Computed values

tetragonal Zr4Mn5Co7Ir4 (I-4) | r2SCAN | maximum atomic magnetic moment μ_max 3.81 μ_B | volume magnetization μ0M 1.21 T | magnitude of the spin polarisation P at the Fermi energy 56 % | min(E_non-FM) − EFM 40 meV per magnetic atom
Na4LiFeF8 (Cmmm) | r²SCAN+U (remark: the magnetic order is undecided) | maximum atomic magnetic moment μ_max 4.08 μ_B | volume magnetization μ0M 0.31 T | min(E_non-FM) − EFM 0.0 meV per magnetic atom
BaNbS3 (Pma2) | r2SCAN | maximum atomic magnetic moment μ_max 0.25 μ_B | volume magnetization μ0M 0.03 T | magnitude of the spin polarisation P at the Fermi energy 0.0 % | min(E_non-FM) − EFM 0.0 meV per magnetic atom
hexagonal Zr2Cr3B14 (P-6m2) | r2SCAN | maximum atomic magnetic moment μ_max 1.04 μ_B | volume magnetization μ0M 0.00 T | magnitude of the spin polarisation P at the Fermi energy 0.0 % | min(E_non-FM) − EFM -40 meV per magnetic atom